Calculated properties

Sn2GeSi (I-42d, no. 122), B interstitial (B_i) by r2SCAN -> relaxation volume of one B interstitial 22.6 Å³, change in total cell magnetisation on addition of one boron atom 0.00 Bohr magnetons
VP4 (C2/c), interstitial B by r2SCAN -> relaxation volume of one B interstitial -5.4 Å³, change in total cell magnetisation on addition of one boron atom 1 Bohr magnetons
MnP-type NiSi (Pnma), interstitial B by r2SCAN -> relaxation volume of one B interstitial 10.2 Å³, change in total cell magnetisation on addition of one boron atom 0.00 Bohr magnetons
TiSiO4 (F-43m), interstitial B by r2SCAN -> relaxation volume of one B interstitial -132.5 Å³, change in total cell magnetisation on addition of one boron atom 1 Bohr magnetons
Ni3Si4 (R-3m), interstitial B by r2SCAN (remark: with one Ni atom pushed out of its site) -> relaxation volume of one B interstitial 3.0 Å³
Cd5ZnO6 (C2/m), interstitial B by r2SCAN -> relaxation volume of one B interstitial 27.0 Å³, change in total cell magnetisation on addition of one boron atom 0.00 Bohr magnetons
high-temperature Ru2Ge3, B interstitial (B_i) by r2SCAN -> relaxation volume of one B interstitial 2.6 Å³, change in total cell magnetisation on addition of one boron atom 0.00 Bohr magnetons
La2NiO4 (Cmce), interstitial B by r2SCAN+U -> relaxation volume of one B interstitial 17.5 Å³, change in total cell magnetisation on addition of one boron atom 1 Bohr magnetons
Th5Pr3As8 (R-3m, no. 166), B interstitial (B_i) by r2SCAN+rVV10 (remark: 4f moments left out) -> relaxation volume of one B interstitial 5.1 Å³, change in total cell magnetisation on addition of one boron atom 0.00 Bohr magnetons
RuNiS4 (P2_1/c, no. 14), B interstitial (B_i) by r2SCAN -> relaxation volume of one B interstitial 9.7 Å³, change in total cell magnetisation on addition of one boron atom 1 Bohr magnetons